First-principles data

At the HSE level, ordered Ba0.5Sr0.5Al2Ge2 (Cmmm) (remark: doubtful: it includes the strain energy of another functional's geometry) shows a formation energy from the elements of -0.39 eV/atom. According to r²SCAN, VCrMnSi (F-43m) (remark: doubtful) has a formation energy from the elements of -0.36 eV/atom. At the r²SCAN level, CaNiIn4 (Cmcm) shows a formation energy from the elements of -0.38 eV/atom. At the r²SCAN level, ordered MgPd5Al0.5Ga1.5 (Amm2) shows a formation energy from the elements of -0.67 eV/atom. At the PET-MAD-S 1.6 (machine-learned potential) level, Ba4SnSi2Ge9 (Cm) shows a formation energy from the elements of -0.32 eV/atom. At the MACE-MPA-0 (machine-learned potential) level, PdNi5Te4Se4 (Imm2) shows a formation energy from the elements of -0.28 eV/atom. According to GGA-PBEsol, CsMo3Te3 (P63/m) has a formation energy from the elements of -0.51 eV/atom. According to HSE, La8AgCu2 (C2/m) (remark: doubtful: it includes the strain energy of another functional's geometry) has a formation energy from the elements of -0.10 eV/atom. At the r2SCAN+SOC level, Hf2Si (P-62m) shows a formation energy from the elements of -0.72 eV/atom. As measured, Hf2Si (I4/mcm) has a formation enthalpy of -188.3 kJ/mol. According to GGA-PBEsol, Zn2SnS4 (P-42m) has a formation energy from the elements of -0.60 eV/atom. According to optPBE-vdW, Sc2NS (P63/mmc) (remark: doubtful: it includes the strain energy of another functional's geometry) has a formation energy from the elements of -2.05 eV/atom. According to r2SCAN+rVV10, Ag3Sn (P63/mmc) (remark: doubtful: it includes the strain energy of another functional's geometry) has a formation energy from the elements of 0.00 eV/atom. In experiments on Ag3Sn (Pmmn), the formation enthalpy is -16.8 kJ/mol (298 K). At the PBEsol+D3 level, Ba3Ca3As2P4 (P-62m) (remark: doubtful: it includes the strain energy of another functional's geometry) shows a formation energy from the elements of -1.15 eV/atom. According to HSE06+D3(BJ), TiTe5 (Cmcm) (remark: doubtful: it includes the strain energy of another functional's geometry) has a formation energy from the elements of -0.38 eV/atom. According to SevenNet-l3i5 (machine-learned potential), CaRh2GaSi (I4mm) has a formation energy from the elements of -0.87 eV/atom. According to optB86b-vdW, ordered Hf0.5Ti0.5Ag (P4mm) (remark: doubtful: it includes the strain energy of another functional's geometry) has a formation energy from the elements of -0.09 eV/atom. At the GAM level, La8Ga6AlTl (Fmm2) (remark: doubtful: it includes the strain energy of another functional's geometry) shows a formation energy from the elements of -0.27 eV/atom. At the LDA level, Cu2ZnHfS4 (P-42m) shows a formation energy from the elements of -0.95 eV/atom. At the GGA-PBEsol level, HfZr2AlN (Cmcm) shows a formation energy from the elements of -1.05 eV/atom. According to N12, Zr6AlGaP (P-6) has a formation energy from the elements of -0.75 eV/atom. At the r²SCAN level, Ca2MgS3 (P-3m1) shows a formation energy from the elements of -2.19 eV/atom. At the HSE level, NbIr4Al5 (P4/mmm) (remark: doubtful: it includes the strain energy of another functional's geometry) shows a formation energy from the elements of -1.02 eV/atom. At the PET-OMAD-S (machine-learned potential) level, Au2Sn2Sb (Cmc21) shows a formation energy from the elements of -0.06 eV/atom. According to r²SCAN, Co3B (I-42m) has a formation energy from the elements of -0.13 eV/atom.